Calculated properties

According to PBE+D3(BJ), BiCuSCl2 [No. 63] (+1% strain applied along the [100] axis) has a distance from bismuth to the furthest atom in its first coordination sphere of 3.127 Å and an avg. transverse strain ε_T of -0.371 %.
At the GGA-PBE level, Mg10GeBi [No. 5] ((001) in-plane biaxial strain of +0.8%) shows a distance from bismuth to the furthest atom in its first coordination sphere of 3.286 Å and an out-of-plane strain ε_⊥ for the (001) orientation of -0.786 %.